formula	space group	case	method	remark	solute–vacancy binding energy (positive = attractive) [eV]
Ti2CN	I41/amd	Mn migration by the vacancy mechanism, an ordered alloy, on Ti's site, paired with a vacancy of Ti	RPBE on r2SCAN geometries	not checked against measurements	0.32
AlTi₂C	P6₃/mmc	Sb diffusion via vacancies, substitutional on the Al site, paired with V_Al	PBEsol on r2SCAN geometries	not checked against measurements	0.21
AlRh	Pm3̄m	Ga diffusion via vacancies, substitutional on the Rh site, paired with V_Rh	PBEsol on r2SCAN geometries	not checked against measurements	0.19
AlTiN₂	I4₁/amd	Os diffusion via vacancies, atomically ordered alloy, impurity substituting for nitrogen and paired with a vacant nitrogen site	r2SCAN	not checked against measurements	1.41
MoC	P6̄m2	Mn diffusion via vacancies, substitutional on the C site, paired with V_C	RPBE on r2SCAN geometries	not checked against measurements	0.26
AlOs	Pm3̄m	Na diffusion via vacancies, substitutional on the Os site, paired with V_Os	RPBE on r2SCAN geometries	not checked against measurements	0.39
TiRu	Pm3̄m	Hf diffusion via vacancies, Hf substituting for Ru together with an Ru vacancy as the initial state, whose lowest-energy solute-vacancy complex places Hf on an Ti site	r2SCAN	not checked against measurements; a structure wasn't relaxed in its final electronic state; may not be converged with the cell's size; the host rearranges differently round the pair and the lone vacancy	1.08
RuSi	Pm-3m	In migration by the vacancy mechanism, on Si's site, paired with a vacancy of Si	r2SCAN	not checked against measurements	0.05
MoSi₂	I4/mmm	K diffusion via vacancies, substitutional on the Si site, paired with V_Si	r2SCAN	not checked against measurements; may not be converged with the cell's size	1.21
Mo₃Si	Pm3̄n	Hf diffusion via vacancies, substitutional on the Mo site, paired with V_Mo	RPBE on r2SCAN geometries	not checked against measurements	0.56
HfN	Fm3̄m	Sn diffusion via vacancies, substitutional on the N site, paired with V_N	optB86b-vdW on r2SCAN geometries	not checked against measurements	0.33
Al₃Ru₂	I4/mmm	Na diffusion via vacancies, substitutional on the Al site, paired with V_Al	PBEsol on r2SCAN geometries	not checked against measurements	0.28